DFT results

orthorhombic Ag₂CoSc₃ in Cmmm, No. 65, +2.4% biaxial strain in the (001) plane, other dimensions held
functional: DFT-r2SCAN
remark: doubtful
strain energy: 13.51 meV/atom

tetragonal Ag₆GeSO₈ in I4₁/amd, No. 141, +3% shear strain between [100] and [001]
functional: DFT-r2SCAN
strain energy: 1.049 meV/atom
shearing stress: 0.808 GPa

YScInN3 in Imm2, +0.75% uniaxial strain along [001]
functional: PET-OMat-S (machine-learned potential)
strain energy: 0.565 meV/atom
stress along the uniaxial loading direction (positive for tension): 1.861 GPa

orthorhombic TaMo₂TiSi₄ in Pmm2, No. 25, +2.4% biaxial strain in the (100) plane
functional: DFT-r2SCAN
remark: doubtful
strain energy: 14.52 meV/atom

zinc-blende beryllium sulphide, +1.5% biaxial strain in the (111) plane, other dimensions held
functional: SevenNet-0 (machine-learned potential)
strain energy: 4.752 meV/atom
mean in-plane normal stress in the tension-positive convention: 3.379 GPa

orthorhombic Mo₄TaZr in Cmmm, No. 65, +2.4% shear strain between [010] and [001]
functional: EAM (force field)
strain energy: 2.975 meV/atom
shearing stress: 2.374 GPa

orthorhombic digallium pentatelluride in Cmc2₁, No. 36, +0.8% uniaxial strain along [100]
functional: rev-vdW-DF2
strain energy: 0.325 meV/atom
stress along the uniaxial loading direction (positive for tension): 0.417 GPa

tetragonal AlGa₂As₃ in I-4m2, No. 119, +2.4% biaxial strain in the (001) plane, other dimensions held
functional: DFT-r2SCAN
strain energy: 12.87 meV/atom
mean in-plane normal stress in the tension-positive convention: 3.659 GPa

In4AsPSb2 in I-4, +2.25% shear strain between [001] and [110]
functional: DFT-PBEsol
strain energy: 1.515 meV/atom
shearing stress: 0.719 GPa

trigonal Hg₃Be₃SeTe₅ in P3m1, No. 156, +2% uniaxial strain along [0001], other dimensions held
functional: DFT-PBEsol
strain energy: 3.747 meV/atom
stress along the uniaxial loading direction (positive for tension): 2.197 GPa

tetragonal Pt₃Fe in I4/mmm, No. 139, +1.5% biaxial strain in the (001) plane
functional: HSE12s
remark: doubtful
strain energy: 5.768 meV/atom
mean in-plane normal stress in the tension-positive convention: 4.062 GPa

Ga2PAs in Cm, +3% biaxial strain in the (010) plane
functional: DFT (LDA)
strain energy: 20.11 meV/atom
mean in-plane normal stress in the tension-positive convention: 4.915 GPa

rhombohedral bismuth triselenide, -1.5% uniaxial strain along [1-100]
functional: GFN1-xTB (tight binding)
strain energy: 0.923 meV/atom
stress along the uniaxial loading direction (positive for tension): -0.763 GPa

CaPdBN in P4/nmm, +2% biaxial strain in the (110) plane
functional: SevenNet-l3i5 (machine-learned potential)
strain energy: 7.143 meV/atom
mean in-plane normal stress in the tension-positive convention: 4.007 GPa

monoclinic ordered Sc₂Te₀.₇₅Se₂.₂₅ in C2, No. 5, +1.5% biaxial strain in the (010) plane
functional: DFT-r2SCAN
strain energy: 3.288 meV/atom
mean in-plane normal stress in the tension-positive convention: 1.412 GPa

3R-copper(I) aluminate, -2% uniaxial strain along [0001]
functional: DFT-r2SCAN
strain energy: 7.467 meV/atom
stress along the uniaxial loading direction (positive for tension): -11.76 GPa

orthorhombic tungsten monoboride, +1.2% biaxial strain in the (001) plane
functional: PET-OMAD-S (machine-learned potential)
strain energy: 4.086 meV/atom
mean in-plane normal stress in the tension-positive convention: 5.066 GPa

trigonal Zn₂Cd₃MgS₆ in P3m1, No. 156, -3% biaxial strain in the (11-20) plane, other dimensions held
functional: PET-MAD-S 1.6 (machine-learned potential)
strain energy: 19.70 meV/atom
mean in-plane normal stress in the tension-positive convention: -4.838 GPa

monoclinic AlWO₄ in C2/m, No. 12, +3% biaxial strain in the (100) plane
functional: DFT-PBEsol
strain energy: 21.33 meV/atom
mean in-plane normal stress in the tension-positive convention: 11.55 GPa

palmierite-type strontium orthovanadate, +0.75% uniaxial strain along [1-100]
functional: DFT-PBEsol
strain energy: 0.190 meV/atom
stress along the uniaxial loading direction (positive for tension): 0.669 GPa

cubic barium aluminum niobate in Fm-3m, No. 225, +2% biaxial strain in the (111) plane
functional: SevenNet-l3i5+D3(BJ) (machine-learned potential)
strain energy: 11.29 meV/atom
mean in-plane normal stress in the tension-positive convention: 6.788 GPa

L10 NiFe, -2.4% uniaxial strain along [001]
functional: PET-OMat-S (machine-learned potential)
strain energy: 3.194 meV/atom
stress along the uniaxial loading direction (positive for tension): -3.691 GPa

cubic GaCo₂Fe in Fm-3m, No. 225, +1.6% biaxial strain in the (001) plane, other dimensions held
functional: PET-OMat-S (machine-learned potential)
strain energy: 7.475 meV/atom
mean in-plane normal stress in the tension-positive convention: 6.137 GPa

Mg3BN3 in P4/mmm, -1% biaxial strain in the (001) plane
functional: MACE-MPA-0 (machine-learned potential)
strain energy: 1.375 meV/atom
mean in-plane normal stress in the tension-positive convention: -2.059 GPa